{"formula": "LuZnAsO", "sg": "P4/nmm", "xc": "DFT (r2SCAN)", "lowest zone-center optical phonon frequency (negative if imaginary) [cm⁻¹]": 38.66, "Tr(κ_L)/3 at 300 K [W/(m·K)]": 4.983, "phonon thermal conductivity perpendicular to the c-axis at 300 K [W/(m·K)]": 6.282, "orientation-averaged phonon thermal conductivity at 300 K for isotopically pure material [W/(m·K)]": 5.006}
{"formula": "ordered Rb0.5Li0.5Br", "sg": "R-3m, rhombohedral", "xc": "DFT-PBEsol", "lowest zone-center optical phonon frequency (negative if imaginary) [cm⁻¹]": 69.62, "relative permittivity ε_r (electronic contribution, averaged over directions)": 3.063, "orientationally averaged refractive index in the long-wavelength limit": 1.750, "Δn (n_e − n_o)": 0.023}
{"formula": "GaAlP2", "sg": "R3m", "xc": "N12", "lowest zone-center optical phonon frequency (negative if imaginary) [cm⁻¹]": 92.23}
{"formula": "ZrCu2Ga intermetallic", "sg": "Fm-3m, cubic", "case": "ε_[111] = -2.25%, uniaxial", "xc": "hybrid DFT (HSE06)", "lowest zone-center optical phonon frequency (negative if imaginary) [cm⁻¹]": 141.5}
{"formula": "rhenium cobalt boride ReCoB2", "sg": "Amm2, orthorhombic", "xc": "hybrid DFT (HSE06)", "lowest zone-center optical phonon frequency (negative if imaginary) [cm⁻¹]": 108.7}
{"formula": "TaFeIrZn intermetallic", "sg": "F-43m, cubic", "xc": "DFT-PBEsol", "lowest zone-center optical phonon frequency (negative if imaginary) [cm⁻¹]": 172.3}
{"formula": "TaMo8 intermetallic", "sg": "I4/mmm, tetragonal", "xc": "HSE12", "lowest zone-center optical phonon frequency (negative if imaginary) [cm⁻¹]": 133.6}
{"formula": "ordered Nb0.25Ta0.75", "sg": "Immm, orthorhombic", "case": "under 8 GPa pressure", "xc": "DFT (LDA)", "lowest zone-center optical phonon frequency (negative if imaginary) [cm⁻¹]": 110.6}
{"formula": "Ba3NbSn2O9", "sg": "P-3m1", "xc": "MACE-MPA-0 (machine-learned potential)", "lowest zone-center optical phonon frequency (negative if imaginary) [cm⁻¹]": 83.03}
{"formula": "ordered PbSe0.5Te0.5", "sg": "R-3m, rhombohedral", "case": "-3% equibiaxial strain in (0001)", "xc": "CHGNet 0.3.0 (machine-learned potential)", "lowest zone-center optical phonon frequency (negative if imaginary) [cm⁻¹]": 13.25}
{"formula": "Ba2OS", "sg": "R-3m, rhombohedral", "xc": "DFT (LDA)", "lowest zone-center optical phonon frequency (negative if imaginary) [cm⁻¹]": 70.90}
{"formula": "Cu2SiS3", "sg": "Cmc21", "case": "-3% biaxial strain in the (001) plane, other dimensions held", "xc": "SevenNet-l3i5 (machine-learned potential)", "lowest zone-center optical phonon frequency (negative if imaginary) [cm⁻¹]": 68.26}
{"formula": "Co2B", "sg": "I4/mcm", "case": "+1.6% biaxial strain in the (001) plane, other dimensions held", "xc": "MACE-MPA-0 (machine-learned potential)", "lowest zone-center optical phonon frequency (negative if imaginary) [cm⁻¹]": 141.3}
{"formula": "Rb2VCl3F", "sg": "Immm, orthorhombic", "case": "ε_[001] = +0.8%, uniaxial", "xc": "hybrid DFT (HSE06)", "remark": "not the ground state", "lowest zone-center optical phonon frequency (negative if imaginary) [cm⁻¹]": 47.52}
{"formula": "NiAg8", "sg": "I4/mmm", "xc": "MACE-MPA-0 (machine-learned potential)", "lowest zone-center optical phonon frequency (negative if imaginary) [cm⁻¹]": 75.27}
{"formula": "Co2LiSn", "sg": "Fm-3m", "case": "on the lattice of Co2FeSn", "xc": "HSE12s", "remark": "doubtful", "lowest zone-center optical phonon frequency (negative if imaginary) [cm⁻¹]": 166.1}
{"formula": "lead silicide Pb5Si3", "sg": "Amm2, orthorhombic", "xc": "PET-OMAD-S (machine-learned potential)", "lowest zone-center optical phonon frequency (negative if imaginary) [cm⁻¹]": -30.73}
{"formula": "SrZnSn intermetallic", "sg": "P63/mmc, hexagonal", "xc": "hybrid DFT (HSE06)", "lowest zone-center optical phonon frequency (negative if imaginary) [cm⁻¹]": 60.10}
{"formula": "antiperovskite Sc3InN", "sg": "Pm-3m", "xc": "MACE-MPA-0 (machine-learned potential)", "lowest zone-center optical phonon frequency (negative if imaginary) [cm⁻¹]": 137.1}
{"formula": "ZrTiSe4", "sg": "P2/m", "case": "-3% uniaxial strain along [010], other dimensions held", "xc": "rVV10", "lowest zone-center optical phonon frequency (negative if imaginary) [cm⁻¹]": -79.33}
{"formula": "strontium iridium gallium silicide Sr2Ir2GaSi", "sg": "P4mm, tetragonal", "xc": "DFT-PBEsol", "lowest zone-center optical phonon frequency (negative if imaginary) [cm⁻¹]": 104.3, "basal-plane ρ_e-ph at 300 K [micro-ohm cm]": 32.66, "phonon-limited resistivity along the c axis at 300 K [micro-ohm cm]": 22.82, "dimensionless electron–phonon coupling λ_el-ph": 0.251, "electronic mean free path at T = 300 K [nm]": 7.714}
{"formula": "LaAu2Cd2 intermetallic", "sg": "I4/mmm, tetragonal", "xc": "PET-OMat-S (machine-learned potential)", "lowest zone-center optical phonon frequency (negative if imaginary) [cm⁻¹]": 44.59}
{"formula": "NiTi intermetallic", "sg": "P21/m, monoclinic", "case": "applied [100]–[010] shear of +3.6%", "xc": "MEAM (force field)", "remark": "doubtful: it relaxed to a cell whose proportions differ from the given one's by over 8%", "lowest zone-center optical phonon frequency (negative if imaginary) [cm⁻¹]": 196.8}
{"formula": "lanthanum nickel arsenide La2NiAs2", "sg": "I4/mmm, tetragonal", "xc": "HSE12", "lowest zone-center optical phonon frequency (negative if imaginary) [cm⁻¹]": 51.51}